monoclinic HfO2, In–H complex (In_Hf–H_i), total spin moment of 1 μB in the +1 charge state and 0 μB in the 0 charge state / HISS / mass-weighted displacement ΔQ between the charge states (+1/0) 3.50 amu^½ Å / largest displacement of an atom between the charge states (+1/0) 0.22 Å
α-Al2O3 in R-3c, interstitial Ag, net spin 1 μB at charge +2 and 0 μB at charge +1 / DFT-r2SCAN (remark: the same atoms are lower as another defect) / mass-weighted displacement ΔQ between the charge states (+2/+1) 1.31 amu^½ Å / largest displacement of an atom between the charge states (+2/+1) 0.10 Å
4H-SiC in P63mc, C on Si's site next to Cl on C's site, on the hexagonal site of C and the quasi-cubic site of Si, net spin 0 μB at charge +1 and 1 μB at charge 0 / DFT-r2SCAN (remark: depends on the cell's size) / mass-weighted displacement ΔQ between the charge states (+1/0) 1.50 amu^½ Å / largest displacement of an atom between the charge states (+1/0) 0.26 Å